Simulation summary

With CCSD(T)//PBE0-D3(BJ), we obtain for the gas-phase reaction SiCl3(NEtMe) → SiHCl3 + MeN=CHMe (remark: not checked against measurements) an activation enthalpy at 298 K (one step) of 291.4 kJ/mol.